Calculated properties

DFT-PBEsol run on Sc3Zn2Ga (space group No. 123), neutral Sc_Zn center, supercell size: 24 atoms finished: electronic DOS in a window of about ±0.4 eV centered on the Fermi energy = 0.959 states/eV per atom
DFT-r2SCAN run on Rb2KTaNb2O9 (space group No. 156) finished: ε_∞ (isotropic average) = 4.805, long-wavelength index of refraction (isotropic average) = 2.192, signed birefringence (n_ε − n_ω) = -0.094